DFT results

1. Be₂KAsSe (I4mm, #107): HSE06 hybrid DFT theoretical VBM–CBM gap 2.6 eV
2. cesium silver telluride CsAgTe (Cmcm, #63): r2SCAN meta-GGA high-frequency dielectric constant ε∞ (r2SCAN) 4.30